First-principles data

* film of CdSb-type ZnAs(100) on orthorhombic GeAsSe(001): r2SCAN+rVV10 with HSE06 band edges valence band lineup (ZnAs measured from GeAsSe) 0.91 eV, conduction band lineup (ZnAs measured from GeAsSe) -0.39 eV
* film of chalcopyrite ZnSnSb₂(101) on chalcopyrite AgGaTe₂(101), fit 2: r2SCAN+rVV10 (remark: this method missed its lab check) valence band lineup (ZnSnSb₂ measured from AgGaTe₂) 0.32 eV, conduction band lineup (ZnSnSb₂ measured from AgGaTe₂) -0.24 eV
* film of orthorhombic FeSe₂(101) on skutterudite IrAs₃(100): r2SCAN+rVV10 with HSE06 band edges valence band lineup (FeSe₂ measured from IrAs₃) -1.03 eV, conduction band lineup (FeSe₂ measured from IrAs₃) -0.20 eV
* film of cubic CuI(100) on tetragonal ZnSnAs₂(100), fit 3: r2SCAN+rVV10 with HSE06 band edges (remark: not checked against measurements) valence band lineup (CuI measured from ZnSnAs₂) -0.11 eV, conduction band lineup (CuI measured from ZnSnAs₂) 1.80 eV